DFT results

Formula	Space group	Theory	Result
Na2TlAcBr6	R3, #146	r²SCAN+rVV10 shifted to the HSE06 gap	photon energy hν at the 1 per micron onset of direct absorption 4.99 eV; theoretical onset energy in excess of the band gap Eg 0.01 eV; photon energy hν at the 10 per micron onset of direct absorption 5.27 eV; optical absorption coefficient for vertical transitions at a wavelength of 589 nm 0.00 per μm; photovoltaic efficiency limit of a 0.5 μm film from direct optical transitions 0.0 %
Al(NH3)2I3	C2/m, #12	HSE06 hybrid DFT	theoretical band gap Eg 3.23 eV
CrSbS3	Pnma	r²SCAN+rVV10	modulus of the Cr atomic spin moment with SO coupling 2.74 μB; spin contribution to the total magnetic moment with SOC 3.00 μB per formula unit
KTi2H2F11	P-1, #2	r2SCAN meta-GGA	cell volume per atom 13.7 Å³ per atom
Zr4NiZn	I422, #97	r2SCAN meta-GGA	unscreened Drude plasma energy 3.32 eV; lowest principal unscreened plasma frequency 3.09 eV; energy of the lowest plasmon mode 16.48 eV; plasmonic FOM (−Re ε/Im ε) at 633 nm 0.43; fraction of incident sunlight absorbed by an opaque specimen 34 %; T_lum (film thickness 10 nm) 26 %
ScPd3Sn2	Cmmm, #65	r2SCAN meta-GGA	interband contribution to ε2 at 3 eV 11; interband contribution to ε2 at 5 eV 11
Ti8CO3	C2/m, #12	r2SCAN meta-GGA	average interband ε₂ between 800 and 2500 nm 28
NdMo6Se8	R-3	r2SCAN meta-GGA	density of states at the Fermi energy 0.55 per eV per atom